Calculated properties

Within DFT (LDA), GeSi4C5 in I-4m2 (+1.6% biaxial strain in the (001) plane) is found to have an elastic strain energy of 6.892 meV per atom and a mean biaxial stress (tension positive) of 6.505 GPa.

CdZnTe2 in P3m1 (at 6 GPa) was studied in DFT-PBE, where its volume per atom equals 29 Å³/atom.

LiBiI4 in Imma was studied in DFT-PBE, where its computed smallest direct gap equals 1.743 eV.

Within WC, PbCaRu2O6 in I-42m (remark: doubtful: it includes the strain energy of another functional's geometry) is found to have a formation energy of -1.4 eV per atom.

CdHg3Se4 in P-43m (-1.5% biaxial strain in the (001) plane) was studied in DFT (r2SCAN) (remark: without LO-TO splitting), where its highest phonon wavenumber at q = 0 (without LO–TO splitting) equals 179 cm^-1.

rock-salt calcium telluride in Fm-3m (at 0.5 GPa) was studied in r2SCAN+D4 (remark: without LO-TO splitting), where its highest phonon wavenumber at q = 0 (without LO–TO splitting) equals 166 cm^-1.

PbSnCl6 in R3 was studied in PBE+D3(BJ), where its compression modulus equals 12 GPa.

Within DFT (r2SCAN), Si2CGe in P3m1 (-3.6% uniaxial strain along [0001]) (remark: without LO-TO splitting) is found to have a highest phonon wavenumber at q = 0 (without LO–TO splitting) of 770 cm^-1.